Formula	Symmetry	Case	Functional	Remark	Result
SnVS2Se2	P-3m1	-	LDA	doubtful	magnetocrystalline anisotropy energy E_MCA (positive favors an easy axis) -0.029 meV atom⁻¹
Y2Ni3InGe4	P-4m2	-	PBEsol	-	formation energy per atom -0.64 eV per atom
ZrSnSe4	P2/m	-	LDA	-	density of states N(E) averaged over approximately E_F ± 0.2 eV 0.292 states/eV per atom
Pd3In	Pm-3m	+1.2% isotropic strain within the (110) plane	SCAN+rVV10	-	density of states N(E) averaged over approximately E_F ± 0.2 eV 0.769 states/eV per atom; mean Fermi speed 3.734 10⁵ m/s; E(ε) − E(0) 2.938 meV atom⁻¹; avg. in-plane stress (+ = tension) 2.773 GPa
Fe5Ge	P-3m1	no spin	PBEsol	-	unit cell dimension a 3.888 angstrom; lattice parameter c 4.849 angstrom; volumetric mass density 9.205 g cm⁻³; average nearest-neighbor distance ⟨d_NN⟩ 2.319 angstrom
B4P3As	I-42m	-	PBEsol	doubtful	static dielectric constant ε_0 9.7
Ba2Al2O5	P4/mmm	under 10 GPa pressure	PBE0	-	calculated E_gap 3.37 eV
Ta3WSi2C6	P3m1	-	MACE-MPA-0 (machine-learned potential)	-	formation energy per atom 0.06 eV per atom